First-principles data

With r2SCAN+rVV10, we obtain for AlPTe4 (P-42c) a splitting of the top two valence bands of 0.20 eV.
Calculations on Eu2MgNpO6 (C2/m) with r2SCAN+U yield an average net Bader charge per Eu atom of 1.86 e, an average net Bader charge per Mg atom of 1.76 e, an average net Bader charge per Np atom of 2.60 e and an average net Bader charge per O atom of -1.35 e.
With r²SCAN, we obtain for La2FeSi (R3m) an average spin moment per Fe atom including induced moments of 1.72 Bohr magnetons.
Calculations on Sr2H3Cl (P-3m1) with r²SCAN yield an electron effective mass of 0.57 mₑ.
With r²SCAN, we obtain for Nb2Ir2GeSi (Pm) a ΔEf of -0.79 eV/atom.
With r²SCAN, we obtain for Mg4PdPt15 (P4/mmm) a mean Mg Bader volume of 4.9 Å³, a mean Pd Bader volume of 13.6 Å³ and a mean Pt Bader volume of 18.0 Å³.
With r2SCAN + spin-orbit coupling, we obtain for CaSnTeO6 (P-31c) a magnitude of the valence-band spin splitting of 0.00 meV, a spin-splitting parameter α of the valence band of 0.00 eV Å, a conduction-band spin splitting of 0.00 meV and a conduction-band spin-splitting constant α of 0.00 eV Å.
With r²SCAN, we obtain for ScHfAu4 (P4/mmm) a plasma frequency of 3.63 eV, a root-mean-square Fermi velocity of 6.62 ×10⁵ m/s, a ρ0 × λ of 25.3 ×10⁻¹⁶ Ω m², a smallest principal plasma frequency of 1.45 eV, a max. plasma freq. of 4.32 eV and a resistivity–mean free path product along the best axis of 17.8 ×10⁻¹⁶ Ω m².
Calculations on PrNdPm2N4 (P2/m) with r²SCAN yield an electron effective mass mn* (density of states) of 0.36 mₑ, a NC (300 K) of 5.4e+18 cm⁻³, a spacing of the two lowest CBs of 0.00 eV, a mh* of 0.48 mₑ, a hole DOS effective mass of 1.2 mₑ and a valence band effective density of states Nv at 300 K of 3.3e+19 cm⁻³.
Calculations on DyCo2In (Pmma) with r²SCAN yield a mean Dy Bader volume of 17.4 Å³, a mean Co Bader volume of 14.3 Å³ and a mean In Bader volume of 26.1 Å³.
With r²SCAN, we obtain for Pu2Au3Al4Si2 (Cmmm) a mean Pu Bader volume of 21.6 Å³, a mean Au Bader volume of 33.5 Å³, a mean Al Bader volume of 7.8 Å³ and a mean Si Bader volume of 19.0 Å³.
With r²SCAN, we obtain for Ca2CuSi (Amm2) a volume per atom of 24.1 Å³/atom.
Calculations on Y6SiAs2Te3 (C2/m) with r2SCAN+rVV10 yield a Si-site Vzz of 0.30 ×10²¹ V/m², a (Vxx − Vyy)/Vzz at the Si site of 0.04, an As-site Vzz of 0.79 ×10²¹ V/m², a (Vxx − Vyy)/Vzz at the As site of 0.34, a size of the As NMR quadrupolar coupling CQ of 5.91 MHz and a highest NQR transition frequency for As of 3.01 MHz.
Calculations on Rh3Pd (P4/mmm) with r²SCAN yield an ε2 at 0.5 eV excluding the intraband (Drude) term of 254, an ε2 at 0.75 eV excluding the intraband (Drude) term of 122, an ε2 at 1 eV excluding the intraband (Drude) term of 67, an ε2 at 1.25 eV excluding the intraband (Drude) term of 47, an ε2 at 1.5 eV excluding the intraband (Drude) term of 41 and an ε2 at 2 eV excluding the intraband (Drude) term of 26.
Calculations on Ga2SbAs (I-42d) with r2SCAN+rVV10 yield a mean Ga Bader volume of 18.5 Å³, a mean Sb Bader volume of 35.1 Å³ and a mean As Bader volume of 29.2 Å³.
With r²SCAN, we obtain for BaSn2O3 (C2/c) an elastic stiffness C11 of 77.3 GPa, an elastic stiffness C12 of 27.8 GPa, an elastic stiffness C13 of 20.2 GPa, an elastic stiffness C22 of 72.8 GPa, an elastic stiffness C23 of 39.7 GPa and an elastic stiffness C33 of 75.6 GPa.